First-principles data

When monoclinic ordered CdS$_{0.25}$Se$_{0.75}$ [Pm, no. 6] (+0.8% isotropic strain within the (001) plane) is calculated with revTPSS, the E$_{strain}$ is 0.574 meV per atom and the mean in-plane stress σ$_{∥}$ (positive = tensile) is 0.512 GPa.
When rhombohedral ordered CdS$_{0.25}$Te$_{0.75}$ [R3m, no. 160] is calculated with PBEsol, the lowest q = 0 optical phonon frequency ν$_{opt}$ (minus sign if imaginary) is 23.38 cm⁻¹.
When trigonal HgGaSeI [P3m1, no. 156] is calculated with DSH, the calculated band gap is 1.91 eV.
When cubic Y$_{2}$AgSn [Fm$\bar{3}$m, no. 225] is calculated with PET-OMAD-S (machine-learned potential), the bulk modulus K is 67 GPa.